DFT results

formula	space group	system	method	calculated maximum gap around the Fermi energy [eV]	calculated energy of the lowest unoccupied state relative to the highest occupied state [eV]
mercury polonide	P3121, No. 152	Cd(Hg) center, 16.7% Cd doping	HSE06	0.711	0.711